| Compound | Symmetry | Case | Theory | Remark | Defect formation enthalpy ΔH_f [eV] |
|---|---|---|---|---|---|
| ordered Ga0.5Al0.5Sb | C222 | neutral Ga antisite on the Al site (Ga_Al) (site 2 of 2), 24-atom cell, from the pure elements | SOGGA11 | - | 0.40 |
| marcasite iron(II) disulfide | - | neutral Fe interstitial (Fe_i), 24-atom cell, Fe-rich | PET-OMat-S (machine-learned potential) | - | 2.07 |
| Ti4SnC2Se | P-6m2 | neutral Ti antisite on the Sn site (Ti_Sn), 32-atom cell, from the pure elements | vdW-DF2 | doubtful: it includes the strain energy of another functional's geometry | 0.76 |
| In4PAs2Sb | P-42m | neutral As antisite on the Sb site (As_Sb), 32-atom cell, from the pure elements | SOGGA | doubtful: it includes the strain energy of another functional's geometry | -0.32 |
| Ca3YHf2As6 | C2/m | neutral Hf vacancy, 36-atom cell, from the pure elements | vdW-DF-cx | doubtful: it includes the strain energy of another functional's geometry | 6.12 |
| Hf5Ru4Zn | P4/mmm | neutral vacancy on the Zn sublattice (V_Zn), 40-atom cell, from the pure elements | BEEF-vdW | doubtful: it includes the strain energy of another functional's geometry | 1.57 |
| ordered Hf0.8Ti0.2Se2 | P-3m1 | neutral vacancy on the Se sublattice (V_Se) (site 5 of 5), 45-atom cell, from the pure elements | rVV10 | - | 3.45 |
| SnI2O6F2 | P21 | neutral F vacancy (site 2 of 2), 44-atom cell, from the pure elements | rVV10 | doubtful: the cell isn't fully relaxed | 4.19 |
| MgSnSi2O6 | C2/c | neutral Mg antisite on the Sn site (Mg_Sn), 60-atom cell, from the pure elements | r2SCAN+D3(BJ)-ATM | - | -2.82 |
| Ge2Bi3SbTe8 | P1 | neutral Ge antisite on the Te site (Ge_Te) (site 8 of 8), 28-atom cell, from the pure elements | r2SCAN+rVV10 | - | 2.03 |
| Sc6Sb2As3Te | C2/m | neutral Sc antisite on the Sb site (Sc_Sb), 36-atom cell, from the pure elements | DFT-HSE06 | doubtful: it includes the strain energy of another functional's geometry | 4.50 |
| Pb4SnZnTe6 | P1 | neutral Pb antisite on the Te site (Pb_Te) (next to 6 Pb), 36-atom cell, from the pure elements | DFT-HSE06 | doubtful: it includes the strain energy of another functional's geometry | 2.44 |